{"compound": "gas-phase reaction SiBr(CH3)3 → Si(CH2)(CH3)2 + HBr", "method": "CCSD(T)//PBE0-D3(BJ)", "remark": "not checked against measurements", "ΔrH(298 K) [kJ mol⁻¹]": 318.3}
{"compound": "gas-phase reaction Mo(N(CH3)2)4 + SiH3NHSiH3 → Mo(N(SiH3)2)(N(CH3)2)3 + HN(CH3)2", "system": "second reactant: a molecular model of an imide bridge; surface modeled: silicon nitride", "method": "PW6B95-D3(BJ)//ωB97X-D3(BJ)", "remark": "not checked against measurements", "ΔrH(298 K) [kJ mol⁻¹]": -12.6}
{"compound": "gas-phase reaction RhCl(CO)2 → RhCl(CO) + CO", "method": "RPBE//PBE0-D3(BJ)", "remark": "not checked against measurements; spin-orbit coupling is treated only roughly", "ΔrH(298 K) [kJ mol⁻¹]": 215.3}
{"compound": "protonolysis reaction NbCl₅ + (CH₃)₂NNH₂ → Nb(CH₃N(CH₃)NH)Cl₄ + HCl in the gas phase", "method": "PBE0-D3(BJ)//ωB97X-D3(BJ)", "remark": "the same calculation in ωB97M-V missed its lab check on transition metals' reaction enthalpies", "ΔrH(298 K) [kJ mol⁻¹]": -34.7}